DFT results

## HfSiO4 in No. 141, Ti–Al complex (TiHf–AlSi), charge 0, spin 1/2, about Cs symmetry, nucleus: Hf with 8 O at 2.10 to 2.41 Å, 2.41 Å from the atom with the most spin
r2SCAN on HSE06 geometries results
remark: the isotropic part lacks core polarization
isotropic hyperfine coupling constant of ¹⁷⁷Hf: -8.19 MHz
¹⁷⁷Hf anisotropic hyperfine parameter b (A∥ = a + 2b): -0.48 MHz

## monoclinic HfO2, Sn–C complex (SnHf–CO), charge +1, spin 1/2, on the O site with 3 Hf at a mean 2.08 Å, about C1 symmetry, nucleus: Hf with 7 O at 2.04 to 2.25 Å, 3.07 Å from the atom with the most spin
PBEsol on HSE06 geometries results
remark: this charge is never the stable one; the isotropic part lacks core polarization
isotropic hyperfine coupling constant of ¹⁷⁷Hf: 22.7 MHz
¹⁷⁷Hf anisotropic hyperfine parameter b (A∥ = a + 2b): 1.79 MHz

## HfZrO4 in Pc, Ta on Hf's site, polar orthorhombic phase, Hf and Zr in alternate (001) planes, charge 0, spin 1/2, about C1 symmetry, nucleus: Hf with 7 O at 2.03 to 2.27 Å, 3.77 Å from the atom with the most spin
r2SCAN on HSE06 geometries results
remark: hardly checked against measurements for such a metal; the isotropic part lacks core polarization
isotropic hyperfine coupling constant of ¹⁷⁷Hf: 2.12 MHz
¹⁷⁷Hf anisotropic hyperfine parameter b (A∥ = a + 2b): 0.37 MHz